DFT results

formula & space group & functional & result \\
\hline
CdBe2Te3 & Cc & HSE06 & net moment 0.00 μB per atom \\
FeGa2Se4 & P-42m & HSE06 & calculated band gap 2.09 eV \\